Within r²SCAN, Mg2Zr3N5 (space group Cmmm) is found to have a net magnetic moment μ of 0.00 μB per atom.

stannous sulfate (space group Pnma) was studied in HSEsol, where its net magnetic moment μ equals 0.00 μB per atom.

Within r2SCAN+rVV10, BiSb₃Te₃ (space group R3̄m) is found to have a net magnetic moment μ of 0.00 μB per atom.

BaCeO₆ (space group Pm3̄) was studied in r²SCAN, where its net magnetic moment μ equals 0.00 μB per atom.

AlLiSe₂SiTe₂ (space group C2) was studied in r2SCAN+rVV10, where its net magnetic moment μ equals 0.00 μB per atom.

Within r²SCAN, FeCuGa2 (space group Fm-3m) is found to have a net magnetic moment μ of 0.00 μB per atom.

Zr2BC (space group R-3m) was studied in r²SCAN, where its net magnetic moment μ equals 0.00 μB per atom.

AuO₈₈Sr₇Ta₃₂ (space group C2) was studied in r²SCAN (remark: the magnetic order is undecided), where its net magnetic moment μ equals 0.01 μB per atom.

SbSeTa₄ (space group P4mm) was studied in r²SCAN, where its net magnetic moment μ equals 0.00 μB per atom.

Ge₃NiY₂ (space group Fddd) was studied in r²SCAN, where its net magnetic moment μ equals 0.00 μB per atom.

Within r2SCAN+rVV10, Zn3As2S2 (space group I41/amd) is found to have a net magnetic moment μ of 0.00 μB per atom.

Within HSE, CCd₂O₄ (space group Pnma) is found to have a net magnetic moment μ of 0.00 μB per atom.

Within GGA-PBEsol, GeSi₃Ti₂ (space group Pmma) is found to have a net magnetic moment μ of 0.00 μB per atom.

neodymium oxysulfide (space group P3̄m1) was studied in r²SCAN (remark: 4f moments left out), where its net magnetic moment μ equals 0.00 μB per atom.

Within r²SCAN, Hg₇N₆Ti₁₀ (space group P6₃/mmc) is found to have a net magnetic moment μ of 0.00 μB per atom.

B₈Hf₅PbSn (space group P6̄m2) was studied in r²SCAN, where its net magnetic moment μ equals 0.00 μB per atom.

C₂K₂Pd (space group P3̄m1) was studied in r²SCAN, where its net magnetic moment μ equals 0.00 μB per atom.

Al₈Nb₃Ti (space group P4/mmm) was studied in r²SCAN (remark: the magnetic order is undecided), where its net magnetic moment μ equals 0.02 μB per atom.

Within r2SCAN+U, BCo₇Cs₁₆Li₁₆O₃₂ (space group P1) (remark: the magnetic order is undecided) is found to have a net magnetic moment μ of 0.08 μB per atom.

Within r2SCAN+rVV10, NaInGeSe4 (space group I-4) is found to have a net magnetic moment μ of 0.00 μB per atom.

Within r²SCAN, C₅Hf₂Mo₃ (space group P6₃/mmc) is found to have a net magnetic moment μ of 0.00 μB per atom.

K2TeSe2 (space group Cmc21) was studied in r2SCAN+rVV10, where its net magnetic moment μ equals 0.00 μB per atom.

Br₄Li₂Sr (space group P1̄) was studied in r²SCAN, where its net magnetic moment μ equals 0.00 μB per atom.

Within r2SCAN+rVV10, MgSeSiSr₄Te₂ (space group P6₃/mmc) is found to have a net magnetic moment μ of 0.00 μB per atom.